DFT (r2SCAN) run on a Ge dangling bond (backed by two Si and one Ge) with added OH near the interface of SiO2 on relaxed Si0.25Ge0.75(001), 0.9 Å into the Si0.25Ge0.75 from interface 1 (remark: one site in one model; the site was built around H, so may be tight; a lower structure may be missing; not checked against measurements) finished: energy of the passivation reaction with O2 and H2 molecules as atom reservoirs, Fermi level at the mid-gap of Si0.25Ge0.75, exothermic < 0 = -3.32 eV, ΔE_pass for H2O → 1/2 H2 passivation (exothermic < 0), E_F at midgap of Si0.25Ge0.75 = -0.83 eV